* trigonal CaCeUO6 (P3m1): GGA-PBEsol density 7.34 g/cm3
* rhombohedral LaInO2 (R-3m): r2SCAN meta-GGA density 6.20 g/cm3, E_coh 5.34 eV atom⁻¹
* monoclinic Na5C2H3Cl5 (P2/m): r2SCAN meta-GGA density 2.04 g/cm3, formation energy with respect to competing phases 39 meV atom⁻¹, E_coh 3.70 eV atom⁻¹
* tetragonal Ho2Ni2Bi3Sb (P4mm): r2SCAN meta-GGA density 10.67 g/cm3, formation energy with respect to competing phases 96 meV atom⁻¹, density of states at the Fermi level 0.49 per eV per atom
* tetragonal Li2ZnSnO4 (I-4): r2SCAN+rVV10 density 4.67 g/cm3, formation energy with respect to competing phases 99 meV atom⁻¹, E_coh 4.38 eV atom⁻¹
* monoclinic Ra3CoScO6 (Pc): r2SCAN meta-GGA density 7.49 g/cm3, formation energy with respect to competing phases -2 meV atom⁻¹, E_coh 5.40 eV atom⁻¹
* hexagonal Pt3TlGa2 (P6/mmm): GGA-PBE density 13.82 g/cm3, formation energy with respect to competing phases 134 meV atom⁻¹, E_coh 4.33 eV atom⁻¹, density of states at the Fermi level 0.43 per eV per atom
* orthorhombic EuTiN2 (Pmmn): r2SCAN meta-GGA density 6.85 g/cm3, formation energy with respect to competing phases -138 meV atom⁻¹, E_coh 5.77 eV atom⁻¹, density of states at the Fermi level 0.26 per eV per atom
* tetragonal CaThGe3 (P-4m2): r2SCAN meta-GGA density 6.87 g/cm3, formation energy with respect to competing phases 30 meV atom⁻¹, E_coh 4.61 eV atom⁻¹, density of states at the Fermi level 0.39 per eV per atom
* hexagonal LaB2 (P6/mmm): GGA-PBE density 6.47 g/cm3, formation energy with respect to competing phases 256 meV atom⁻¹, E_coh 5.79 eV atom⁻¹, density of states at the Fermi level 0.64 per eV per atom
* trigonal CeAlSi2 (P-3m1): r2SCAN meta-GGA density 4.45 g/cm3, formation energy with respect to competing phases -7 meV atom⁻¹, E_coh 4.75 eV atom⁻¹, density of states at the Fermi level 0.38 per eV per atom
* hexagonal W12ZnC11 (P-6m2): r2SCAN meta-GGA density 15.34 g/cm3, formation energy with respect to competing phases 28 meV atom⁻¹, E_coh 7.67 eV atom⁻¹, density of states at the Fermi level 0.15 per eV per atom
* orthorhombic Ni4Si3 (Immm): r2SCAN meta-GGA density 6.88 g/cm3, E_coh 5.04 eV atom⁻¹, density of states at the Fermi level 0.365 per eV per atom
* orthorhombic LaMgSi (Pnma): r2SCAN meta-GGA density 4.34 g/cm3, E_coh 4.01 eV atom⁻¹, density of states at the Fermi level 0.467 per eV per atom
* hexagonal Ge8Sb2Te11: r2SCAN+rVV10 density 6.31 g/cm3, formation energy with respect to competing phases 36 meV atom⁻¹, E_coh 3.16 eV atom⁻¹; vs experimental value: Ge8Sb2Te11 (phase not stated): density = 6 g/cm³ (experimental, crystalline state)
* monoclinic ZrNbTe4 (C2/m): r2SCAN+rVV10 density 6.68 g/cm3, formation energy with respect to competing phases 47 meV atom⁻¹, E_coh 4.55 eV atom⁻¹, density of states at the Fermi level 0.54 per eV per atom
* triclinic Cs6S11 (P1): r2SCAN+rVV10 density 3.37 g/cm3, formation energy with respect to competing phases 38 meV atom⁻¹, E_coh 3.15 eV atom⁻¹
* orthorhombic Na2SnS2 (Pnma): r2SCAN+rVV10 density 3.18 g/cm3, formation energy with respect to competing phases 41 meV atom⁻¹, E_coh 3.37 eV atom⁻¹
* orthorhombic Y3Rh2Cu2Zn4 (Immm): r2SCAN meta-GGA density 7.31 g/cm3, formation energy with respect to competing phases 67 meV atom⁻¹, E_coh 3.85 eV atom⁻¹, density of states at the Fermi level 0.45 per eV per atom
* tetragonal TbTc2Si2 (I4/mmm): r2SCAN meta-GGA density 7.99 g/cm3, formation energy with respect to competing phases 49 meV atom⁻¹, density of states at the Fermi level 0.87 per eV per atom
* CaC2-type barium peroxide: r2SCAN meta-GGA density 5.65 g/cm3, E_coh 4.66 eV atom⁻¹; vs experimental value: density = 5.43 g/cm³ (tetragonal)
* tetragonal PbLaOSe2 (P4/nmm): r2SCAN+rVV10 density 6.94 g/cm3, E_coh 4.99 eV atom⁻¹, density of states at the Fermi level 0.322 per eV per atom
* orthorhombic tantalum(V) nitride: r2SCAN+rVV10 density 10.00 g/cm3, formation energy with respect to competing phases -71 meV atom⁻¹, E_coh 7.44 eV atom⁻¹; vs experimental value: density = 9.85 g/cm³
* orthorhombic LaPt3S4 (Pmmm): r2SCAN+rVV10 density 9.20 g/cm3, formation energy with respect to competing phases 154 meV atom⁻¹, E_coh 5.33 eV atom⁻¹, density of states at the Fermi level 0.61 per eV per atom
* tetragonal Li13Ta4O16F (I4/m): r2SCAN+rVV10 density 6.07 g/cm3, formation energy with respect to competing phases 19 meV atom⁻¹, E_coh 5.72 eV atom⁻¹
* CaMgPd (Pnma): r2SCAN meta-GGA density 4.23 g/cm3, formation energy with respect to competing phases -22 meV atom⁻¹, E_coh 3.23 eV atom⁻¹, density of states at the Fermi level 0.40 per eV per atom
* hexagonal ZrBeSi (P63/mmc): r2SCAN+rVV10 density 4.91 g/cm3, formation energy with respect to competing phases -104 meV atom⁻¹, E_coh 5.69 eV atom⁻¹, density of states at the Fermi level 0.14 per eV per atom; vs experimental value: density = 4.95 g/cm³ (filled NiAs type, X-ray diffraction)
* CdI2-type germanium diiodide: r2SCAN+D4 density 4.99 g/cm3, formation energy with respect to competing phases -27 meV atom⁻¹
* HfZrSb (I4/mmm): r2SCAN meta-GGA density 9.73 g/cm3, E_coh 5.45 eV atom⁻¹, density of states at the Fermi level 0.574 per eV per atom
* TlGaS2 (I4/mcm): optB86b-vdW density 5.96 g/cm3, formation energy with respect to competing phases 28 meV atom⁻¹; vs experimental value: TlGaS2 (C2/c): density = 5.72 g/cm³ (single crystal, 293 K)
* orthorhombic BaNiGe (Pnma): r2SCAN meta-GGA density 5.66 g/cm3, formation energy with respect to competing phases 52 meV atom⁻¹, E_coh 4.02 eV atom⁻¹, density of states at the Fermi level 0.45 per eV per atom
* monoclinic IrB2 (iridium diboride) (C2/m): r2SCAN+rVV10 density 12.63 g/cm3, E_coh 6.83 eV atom⁻¹, density of states at the Fermi level 0.36 per eV per atom